Simulation summary

crystal & case & method & remark & solute segregation energy to the free Ir fracture surface relative to a substitutional site in bulk Ir (negative if bound) [eV] \\
\hline
Ta at the coincidence interface of Ir(111) with Si-terminated 3C-SiC(111) & one solute atom per 0.77 nm², matched at 4:3 surface cells, rotated by 30°, SiC strained by 1.9% and 1.9% & r²SCAN & not checked against measurements; an idealized interface, with no sites tried inside the SiC; the conductor would break within itself first & -0.47 \\